rev-vdW-DF2 run on pristine (111) facet of Ag, ordered monolayer of the phosphonic acid C7H9O3P (R-PO(OH)2 → RPO3H* + ½ H2, R = benzyl), 2-molecule cell, 4.63 molecules/nm² finished: average number of bonds to the surface = 3 per molecule, average O(molecule)–Ag(surface) bond distance = 2.40 angstrom
rev-vdW-DF2 run on pristine Ta-terminated θ-TaN (0001) surface, ordered monolayer of the amine C6H7N (R-NH2 → RNH2*, R = phenyl), 2-molecule cell, 3.84 molecules/nm² (remark: a ring has leant over, and binds through its carbons) finished: average number of bonds to the surface = 7 per molecule, average C(molecule)–Ta(surface) bond distance = 2.39 angstrom, average N(molecule)–Ta(surface) bond distance = 2.38 angstrom
rev-vdW-DF2 run on pristine (111) facet of Au, ordered monolayer of the carboxylic acid C8H8O2 (R-COOH → RCOO* + ½ H2, R = benzyl), 2-molecule cell, 3.92 molecules/nm² (remark: without the herringbone reconstruction) finished: average number of bonds to the surface = 2 per molecule, average O(molecule)–Au(surface) bond distance = 2.23 angstrom
rev-vdW-DF2 run on α-quartz SiO2(0001) with 9.7 geminal silanols per nm², ordered monolayer of the aminosilane C10H12F5NSi (O-H* + R-SiMe2(NMe2) → O-SiMe2R* + HNMe2, R = pentafluorophenyl), 2.44 molecules per nm², 2 per cell finished: average number of bonds to the surface = 1 per molecule, average Si(molecule)–O(surface) bond distance = 1.69 angstrom
rev-vdW-DF2 run on bare Re(0001), ordered monolayer of the amine C6H7N (R-NH2 → RNH2*, R = phenyl), 3.81 molecules per nm², 2 per cell (remark: not every molecule is bonded to the surface; a ring has leant over, and binds through its carbons) finished: average number of bonds to the surface = 4.5 per molecule, average C(molecule)–Re(surface) bond distance = 2.46 angstrom, distance from the adsorbed molecule's N to the surface Re it is bonded to = 2.28 angstrom
rev-vdW-DF2 run on pristine (110) surface of rutile SnO2, ordered monolayer of the sulfonic acid C6H6O3S (R-SO3H → RSO3* + H*, R = phenyl, H* on a surface anion), 2-molecule cell, 4.66 molecules/nm² (remark: sensitive to the slab's thickness; not every molecule is bonded to the surface) finished: average number of bonds to the surface = 1 per molecule, average O(molecule)–Sn(surface) bond distance = 2.17 angstrom
rev-vdW-DF2 run on bare NiAl(110), ordered monolayer of the thiol C2H6S (R-SH → RS* + ½ H2, R = ethyl), 4.33 molecules per nm², 1 per cell finished: average number of bonds to the surface = 2 per molecule, distance from the adsorbed molecule's S to the surface Ni it is bonded to = 2.29 angstrom, distance from the adsorbed molecule's S to the surface Al it is bonded to = 2.37 angstrom
rev-vdW-DF2 run on unfunctionalized Cu2O(111), ordered monolayer of the carboxylic acid C13H10O2 (R-COOH → RCOO* + H*, R = biphenyl-4-yl, H* on a surface anion), 3-molecule cell, 4.84 molecules/nm² (remark: a non-stoichiometric surface may be more stable; not every molecule is bonded to the surface; protons moved, so the layer isn't quite the equation's product; includes a rearrangement of the surface) finished: average number of bonds to the surface = 1 per molecule
rev-vdW-DF2 run on bare α-Al2O3(1-102) slab, ordered monolayer of the sulfonic acid C6H6O3S (R-SO3H → RSO3* + H*, R = phenyl, H* on a surface anion), 2-molecule cell, 2.74 molecules/nm² finished: average number of bonds to the surface = 2 per molecule, average O(molecule)–Al(surface) bond distance = 1.91 angstrom
rev-vdW-DF2 run on unfunctionalized GaN(10-10), ordered monolayer of the phosphonic acid C12H11O3P (R-PO(OH)2 → RPO3H* + H*, R = biphenyl-4-yl, H* on a surface anion), 2-molecule cell, 2.43 molecules/nm² (remark: protons moved, so the layer isn't quite the equation's product) finished: average number of bonds to the surface = 2 per molecule, average O(molecule)–Ga(surface) bond distance = 1.85 angstrom
rev-vdW-DF2 run on bare Pt(111), ordered monolayer of the phosphonic acid C6H7O3P (R-PO(OH)2 → RPO3* + H2, R = phenyl), 5 molecules per nm², 2 per cell finished: average number of bonds to the surface = 3 per molecule, average O(molecule)–Pt(surface) bond distance = 2.07 angstrom
rev-vdW-DF2 run on pristine (110) surface of rutile TiO2, ordered monolayer of the carboxylic acid C7HF5O2 (R-COOH → RCOO* + H*, R = pentafluorophenyl, H* on a surface anion), 2-molecule cell, 2.09 molecules/nm² (remark: sensitive to the slab's thickness) finished: average number of bonds to the surface = 2 per molecule, average O(molecule)–Ti(surface) bond distance = 2.07 angstrom